Computed values

rVV10 gives MoVS4 [C2/m] an average Mo-site bond length (6 nearest neighbors) of 2.437 Å.

DFT-PBEsol gives Ruddlesden–Popper Ti3La2Li2O10 (+0.75% biaxial strain in the (110) plane) an electron effective mass of 0.58 m₀.